Computed values

Formula	Space group	Case	Functional	Result
In1 Nb3 Ru4	R-3m, no. 166	+0.75% biaxial strain parallel to (0001)	GGA-PBEsol	average DOS within approximately ±0.2 eV of the Fermi level 1.039 states/eV per atom; total energy per atom referenced to zero strain 2.111 meV/atom; average of the two in-plane principal stresses (tension taken as positive) 2.670 GPa
TaNbCo3Ni3	Amm2	-	GGA-PBEsol	calculated E$_g$ 0.00 eV